Computed values

[PET-OMat-S (machine-learned potential)] HfTiB2 (space group Pmn21): formation energy from the elements = -0.8 eV/atom
[DFT (PBEsol)] FeMoSi2 (space group P21): formation energy from the elements = -0.4 eV/atom
[DFT-LDA] HfRuB (space group P-62m): formation energy from the elements = -0.8 eV/atom
[DFT-LDA] MnBi2S2Te2 (space group R3m): formation energy from the elements = -0.3 eV/atom
[DFT (PBE)] InAlN2 (space group Pmn21): formation energy from the elements = -0.6 eV/atom
[RPBE+D3] akimotoite (MgSiO3) (remark: doubtful: it includes the strain energy of another functional's geometry): formation energy from the elements = -2.6 eV/atom; vs measured: formation enthalpy = -1490 kJ/mol (ilmenite, 298 K)
[DFT-LDA] HfTiCo3GeSi3 (space group Pm) (remark: doubtful: it includes the strain energy of another functional's geometry): formation energy from the elements = -0.5 eV/atom
[r2SCAN meta-GGA] YNb5VSn6 (space group Cmm2): formation energy from the elements = -0.3 eV/atom
[DFT (PBEsol)] Pd2Si (space group P-62m): formation energy from the elements = -0.8 eV/atom; vs measured: formation enthalpy = -240 kJ/mol (298 K)
[DFT (PBE)] MgSiP2 (space group R-3m): formation energy from the elements = -0.2 eV/atom
[MACE-MPA-0 (machine-learned potential)] RuNiCu3 (space group I4mm): formation energy from the elements = 0.2 eV/atom
[SevenNet-l3i5 (machine-learned potential)] ε-FeSi-type NiSi: formation energy from the elements = -0.4 eV/atom; vs measured: NiSi (Pnma): formation enthalpy = -20.5 kcal/mol (298 K, listed as formation energy)
[MACE-MPA-0 (machine-learned potential)] WMoN2 (space group Imm2): formation energy from the elements = -0.3 eV/atom
[PET-OMat-S (machine-learned potential)] GeSi2N4 (space group P21/m): formation energy from the elements = -0.8 eV/atom
[PBE+D3(BJ)] GeCr2SiTe6 (space group R3): formation energy from the elements = -0.2 eV/atom
[rSCAN] Al3BN4, sheet (remark: doubtful: it includes the strain energy of another functional's geometry): formation energy from the elements = -0.9 eV/atom